Calculated properties

crystal & space group & system & method & remark & result \\
\hline
HfZr2C3 & P-3m1 & (10-12) surface & r²SCAN & on (10−12), with the saddle 0.41 eV below the gas & dissociative adsorption barrier of gas-phase H$_{2}$O (r2SCAN) 0.00 eV \\
ordered Sr$_{0.2}$Ca$_{0.8}$O & C2/m, no. 12 & neutral O monovacancy & r²SCAN & - & change in net spin moment caused by a single vacancy 0.00 μB \\
trirutile magnesium bismuthate & - & - & HSE06 (on a learned potential's structures, which DFT didn't relax again where its forces were small, with any size correction from that potential's own relaxations, and in HSE06's lattice) & - & HSE06 migration energy for three-dimensional vacancy-mediated O diffusion 1.16 eV \\
SrIn & Cmcm, no. 63 & - & r²SCAN & - & magnetization M 0.0 μB per atom \\